Calculated properties

O monovacancy next to 2 Al substituted for 2 Hf near the interface of amorphous In3GaZn2O8 capped with amorphous HfO2, z = 0.1 Å into amorphous HfO2, with z = 0 at interface 1
functional: HISS
remark: one site in one model; a lower structure may be missing; a nearby site is lower; a lower state of another sort isn't counted; includes a wider rearrangement of the stack; a hybrid's energy for a metal is a doubtful reference; not checked against measurements
passivation reaction energy (negative if exothermic) exchanging atoms with fcc Al and hcp Hf (Fermi level at mid-gap of amorphous In3GaZn2O8): 7.24 eV

O monovacancy next to 2 Al substituted for 2 Hf near the interface of amorphous In2O3 capped with amorphous HfO2, z = 1.0 Å into amorphous HfO2, with z = 0 at interface 1
functional: DFT (r2SCAN)
remark: one site in one model; a lower structure may be missing; not checked against measurements
passivation reaction energy (negative if exothermic) exchanging atoms with fcc Al and hcp Hf (Fermi level at mid-gap of amorphous In2O3): 6.67 eV

O monovacancy next to 2 Al substituted for 2 Hf near the interface of amorphous InGa3Zn2O8 capped with amorphous HfO2, z = 0.2 Å into amorphous HfO2, with z = 0 at interface 1
functional: DFT (r2SCAN)
remark: one site in one model; includes a wider rearrangement of the stack; a lower structure may be missing; a nearby site is lower; a lower state of another sort isn't counted; not checked against measurements
passivation reaction energy (negative if exothermic) exchanging atoms with fcc Al and hcp Hf (Fermi level at mid-gap of amorphous InGa3Zn2O8): 6.78 eV

O monovacancy next to 2 Al substituted for 2 Hf near the interface of amorphous InGaZn4O7 capped with amorphous HfO2, z = 0.2 Å into amorphous HfO2, with z = 0 at interface 1
functional: DFT (r2SCAN)
remark: one site in one model; the defect moves or rebonds away from this site; a lower structure may be missing; includes a wider rearrangement of the stack; not checked against measurements
passivation reaction energy (negative if exothermic) exchanging atoms with fcc Al and hcp Hf (Fermi level at mid-gap of amorphous InGaZn4O7): 7.88 eV